Computed values

Compound & Space group & Theory & Energy of formation [eV/atom] \\
\hline
sodium gallium aluminum oxide (Na$_{2}$GaAlO$_{4}$) & I$\bar{4}$, no. 82 & PBEsol & -2.24 \\
CrB4 & Immm & r2SCAN & -0.26 \\